Calculated properties

When Na2SrHgSb2 (P3m1, #156) is calculated with r2SCAN+rVV10, the net magnetic moment μ is 0.0 μ_B/atom.
When forsterite (magnesium orthosilicate) (Pnma, #62) is calculated with HSE06, the electronic contribution to the dielectric constant is 2.68, the frequency of the lowest Γ-point optical mode is 99 cm-1 and the maximum zone-center phonon frequency with LO-TO splitting is 1082 cm-1.
We ran r2SCAN on CaMgAl (Imma, #74) and found that its net magnetic moment μ is 0.0 μ_B/atom.
When Hg3GeF6 (R-3, #148) is calculated with HSE06, the calculated band gap is 2.9 eV.